* tetragonal Ga₂CuRu (P4/mmm, No. 123): r²SCAN (remark: doubtful) ⟨v_F⟩ 6.072 10⁵ m/s
* tetragonal gallium vanadate (GaVO₄) (I4₁/a, No. 88): GGA-PBEsol (remark: doubtful: two programs disagree under PBEsol) hole effective mass (harmonic mean over directions) 5.072 m₀
* trigonal PbLiCsF₆ (P312, No. 149): GGA-PBEsol cell volume per atom 19.1 Å³ per atom
* RhPtCuAl (Pmmm): GGA-PBEsol wavenumber of the lowest-lying optical phonon at the Brillouin zone centre (negative if imaginary) 79.77 cm⁻¹